DFT results

- HfTiPdAg (space group P4mm): r2SCAN resistivity times mean free path along worst axis 20.3 ×10⁻¹⁶ Ω m²